## TaNb₂WS₈ (tantalum niobium tungsten sulfide) (space group Pmm2), Cl-on-S substitution (next to 1 Nb and 2 Ta), 1 in 16
SCAN+rVV10 results
electronic density of states near the Fermi level (within about 0.4 eV): 0.405 states/eV per atom

## Sr₂Pd₃AsP₂ (space group Immm), neutral Pd vacancy (site 2 of 4), 32-atom cell
SG4 results
electronic density of states near the Fermi level (within about 0.4 eV): 0.360 states/eV per atom

## Pd₅InGe (palladium indium germanide) (space group P4/mmm), Zn-on-Pd substitution (12-fold site), 1 in 20
r2SCAN meta-GGA results
electronic density of states near the Fermi level (within about 0.4 eV): 0.225 states/eV per atom

## Hf2Pd9Bi (space group P4/mmm), neutral C interstitial, 24-atom cell
HSEsol results
electronic density of states near the Fermi level (within about 0.4 eV): 0.337 states/eV per atom